DFT results

compound	system	theory	remark	result
V_O near the a-HfO<sub>2</sub>/a-InGaZn<sub>4</sub>O<sub>7</sub> interface	5.4 Å into the amorphous HfO2 from interface 1, total charge +1, reaction: H in the O vacancy → the vacancy + H on a nearby anion	r2SCAN + harmonic transition-state theory	one path at one site in one model; only H's modes are counted; no tunnelling; not checked against measurements	hydrogen-to-deuterium isotope effect on the forward reaction rate at 125 °C 1.8; hydrogen-to-deuterium isotope effect on the forward reaction rate at 400 °C 1.6; k<sub>H</sub>/k<sub>D</sub> for the reverse reaction at 125 °C 5.1; k<sub>H</sub>/k<sub>D</sub> for the reverse reaction at 400 °C 2.7
silicon dangling bond backed by two Si and one O near the interface of SiO<sub>2</sub> on Si<sub>0.75</sub>Ge<sub>0.25</sub>(001) biaxially strained to Si	0.7 Å into the Si0.75Ge0.25 from interface 2, total charge 0, reaction: Si• + HF → Si-F + H	r2SCAN + harmonic transition-state theory	one path at one site in one model; the released atom ends up bonded, not free; only H's modes are counted, with one too many at the saddle; no tunnelling; not checked against measurements	hydrogen-to-deuterium isotope effect on the forward reaction rate at 125 °C 3.2; hydrogen-to-deuterium isotope effect on the forward reaction rate at 400 °C 1.8; k<sub>H</sub>/k<sub>D</sub> for the reverse reaction at 125 °C 1.4; k<sub>H</sub>/k<sub>D</sub> for the reverse reaction at 400 °C 1.2
V_O near the a-SiO<sub>2</sub>/a-InGaZnO<sub>4</sub> interface	6.4 Å into the amorphous InGaZnO4 from interface 1, total charge 0, reaction: the O vacancy + H2 → 2 H on its cations	r2SCAN + harmonic transition-state theory	one path at one site in one model; may include a change elsewhere in the stack; the reactants have a lower arrangement; only H's modes are counted, with one too many at the saddle; no tunnelling; not checked against measurements	hydrogen-to-deuterium isotope effect on the forward reaction rate at 125 °C 1.7; hydrogen-to-deuterium isotope effect on the forward reaction rate at 400 °C 1.5
an O vacancy near the interface of amorphous HfO2 on amorphous InGa3Zn2O8	0.7 Å into the amorphous InGa3Zn2O8 from interface 1, total charge +1, reaction: H in the O vacancy → the vacancy + H on a nearby anion	r2SCAN + harmonic transition-state theory	one path at one site in one model; only H's modes are counted; no tunnelling; not checked against measurements	hydrogen-to-deuterium isotope effect on the forward reaction rate at 125 °C 2.2; hydrogen-to-deuterium isotope effect on the forward reaction rate at 400 °C 1.7; k<sub>H</sub>/k<sub>D</sub> for the reverse reaction at 125 °C 5.2; k<sub>H</sub>/k<sub>D</sub> for the reverse reaction at 400 °C 2.8
V_O near the interface of Al<sub>2</sub>O<sub>3</sub> with cation-terminated In<sub>0.5</sub>Ga<sub>0.5</sub>As(001)	5.8 Å into the amorphous Al2O3 from interface 1, the upper cation-terminated (001) face of In0.5Ga0.5As against Al2O3, total charge +1, reaction: H in the O vacancy → the vacancy + H on a nearby anion	r2SCAN + harmonic transition-state theory	one path at one site in one model; only H's modes are counted; no tunnelling; not checked against measurements	hydrogen-to-deuterium isotope effect on the forward reaction rate at 125 °C 1.7; hydrogen-to-deuterium isotope effect on the forward reaction rate at 400 °C 1.5
DB_N (back bonds to two Si) near the Si(001)/SiO<sub>2</sub> interface (nitrided SiO<sub>2</sub>)	1.9 Å into the amorphous SiO2 from interface 2, total charge +1, reaction: N-H → bare N + H in a nearby bond	r2SCAN + harmonic transition-state theory	one path at one site in one model; a carrier stays in the bands, so the reacting atoms have another charge; only H's modes are counted; no tunnelling; not checked against measurements	hydrogen-to-deuterium isotope effect on the forward reaction rate at 125 °C 5.4; hydrogen-to-deuterium isotope effect on the forward reaction rate at 400 °C 2.8; k<sub>H</sub>/k<sub>D</sub> for the reverse reaction at 125 °C 2.5; k<sub>H</sub>/k<sub>D</sub> for the reverse reaction at 400 °C 1.8
Si<sub>2</sub>N<sub>2</sub>O/Si(001) interface	Si dangling bond (backed by three Si, a centre of the Pb family) near the interface, 0.8 Å into the Si from interface 1, total charge -1, reaction: Si-H + H in a bond of the channel → bare Si + H2	r2SCAN + harmonic transition-state theory	one path at one site in one model; the bonds that change differ from those named; only H's modes are counted; no tunnelling; the same calculation in HSE06 missed its lab check	hydrogen-to-deuterium isotope effect on the forward reaction rate at 125 °C 2.6; hydrogen-to-deuterium isotope effect on the forward reaction rate at 400 °C 1.9; k<sub>H</sub>/k<sub>D</sub> for the reverse reaction at 125 °C 3.4; k<sub>H</sub>/k<sub>D</sub> for the reverse reaction at 400 °C 2.4
an O vacancy near the interface of amorphous Al2O3 on amorphous In3GaZn2O8	1.7 Å into the amorphous In3GaZn2O8 from interface 2, total charge 0, reaction: the O vacancy + H2 → 2 H on its cations	r2SCAN + harmonic transition-state theory	one path at one site in one model; an end point may not be fully relaxed; only H's modes are counted; no tunnelling; not checked against measurements	hydrogen-to-deuterium isotope effect on the forward reaction rate at 125 °C 3.9; hydrogen-to-deuterium isotope effect on the forward reaction rate at 400 °C 2.7; k<sub>H</sub>/k<sub>D</sub> for the reverse reaction at 125 °C 2.4; k<sub>H</sub>/k<sub>D</sub> for the reverse reaction at 400 °C 1.8
V_O near the a-Al<sub>2</sub>O<sub>3</sub>/a-InGaZnO<sub>4</sub> interface	6.4 Å into the amorphous InGaZnO4 from interface 1, total charge +2, reaction: H in the O vacancy + H on a nearby anion → the vacancy + H2	r2SCAN + harmonic transition-state theory	one path at one site in one model; only H's modes are counted; no tunnelling; not checked against measurements	hydrogen-to-deuterium isotope effect on the forward reaction rate at 125 °C 2.6; hydrogen-to-deuterium isotope effect on the forward reaction rate at 400 °C 1.9; k<sub>H</sub>/k<sub>D</sub> for the reverse reaction at 125 °C 2.1; k<sub>H</sub>/k<sub>D</sub> for the reverse reaction at 400 °C 1.9
C dangling bond (three Si back bonds) near the interface of SiO<sub>2</sub> with the polar faces of 4H-SiC	0.8 Å into the 4H-SiC from interface 2, the C face, (000-1), of 4H-SiC against SiO2, total charge -1, reaction: C-H + H in a bond of the channel → bare C + H2	r2SCAN + harmonic transition-state theory	one path at one site in one model; the bonds that change differ from those named; an end point may not be fully relaxed; a higher saddle may be missing; more than one step, with one saddle converged; the reactants have a lower arrangement; only H's modes are counted, with one too many at the saddle; no tunnelling; the same calculation in HSE06 missed its lab check	hydrogen-to-deuterium isotope effect on the forward reaction rate at 125 °C 0.9; hydrogen-to-deuterium isotope effect on the forward reaction rate at 400 °C 1.0
intact Ge–Ge bond close to the GeO<sub>2</sub>/Ge(001) interface	1.1 Å into the Ge from interface 1, total charge +1, reaction: Ge-H-Ge → Ge-Ge + H on a nearby anion	r2SCAN + harmonic transition-state theory	one path at one site in one model; more than one step, with one saddle converged; only H's modes are counted; no tunnelling; not checked against measurements	hydrogen-to-deuterium isotope effect on the forward reaction rate at 125 °C 2.2; hydrogen-to-deuterium isotope effect on the forward reaction rate at 400 °C 1.7
Si dangling bond back-bonded to two N and one O near the Si<sub>4</sub>O<sub>5</sub>N<sub>2</sub>/Si(001) interface	1.9 Å into the amorphous Si4O5N2 from interface 1, total charge 0, reaction: Si• + HCl → Si-Cl + H	r2SCAN + harmonic transition-state theory	one path at one site in one model; an end point may not be fully relaxed; only H's modes are counted, with one too many at the saddle; no tunnelling; not checked against measurements	hydrogen-to-deuterium isotope effect on the forward reaction rate at 125 °C 2.5; hydrogen-to-deuterium isotope effect on the forward reaction rate at 400 °C 1.5; k<sub>H</sub>/k<sub>D</sub> for the reverse reaction at 125 °C 0.9; k<sub>H</sub>/k<sub>D</sub> for the reverse reaction at 400 °C 1.0
near-interface V_O in a HfO<sub>2</sub>/SiO<sub>2</sub>/Si(001) heterostructure	0.8 Å into the amorphous SiO2 from interface 3, the second interface of SiO2 with HfO2, total charge +1, reaction: H in the O vacancy → the vacancy + H on a nearby anion	r2SCAN + harmonic transition-state theory	one path at one site in one model; only H's modes are counted; no tunnelling; not checked against measurements	hydrogen-to-deuterium isotope effect on the forward reaction rate at 125 °C 2.4; hydrogen-to-deuterium isotope effect on the forward reaction rate at 400 °C 1.8
O vacancy near the interface of a-Al<sub>2</sub>O<sub>3</sub> on In<sub>2</sub>O<sub>3</sub>(001) in the bixbyite (Ia-3) structure	2.4 Å into the bixbyite In2O3 from interface 1, total charge +1, reaction: H in the O vacancy → the vacancy + H on a nearby anion	r2SCAN + harmonic transition-state theory	one path at one site in one model; only H's modes are counted; no tunnelling; not checked against measurements	hydrogen-to-deuterium isotope effect on the forward reaction rate at 125 °C 1.6; hydrogen-to-deuterium isotope effect on the forward reaction rate at 400 °C 1.5